Ra₂PrInTe₅ in Cmc2₁, no. 36 by HSE (remark: 4f levels left out) => theoretical Eg (direct) 1.27 eV
RhTe₆I₃ in R3̄c, no. 167 by HSE06+D3 => theoretical Eg (direct) 1.40 eV, calculated density 6.56 g/cm^3, signed distance to the hull of all other phases (positive above) -13 meV/atom
alpha-quartz-type GaAsO₄ by r2SCANh => theoretical Eg (direct) 5.27 eV, theoretical Eg (with SOC) 5.19 eV, calculated density 4.21 g/cm^3, signed distance to the hull of all other phases (positive above) -63 meV/atom; vs experiment: density 4.2 g/cm³ (hexagonal, calculated from X-ray cell)
Ga₂TeS₂ in I4₁md, no. 109 by r2SCANh => theoretical Eg (direct) 3.21 eV, theoretical Eg (with SOC) 3.02 eV, calculated density 4.23 g/cm^3, signed distance to the hull of all other phases (positive above) -22 meV/atom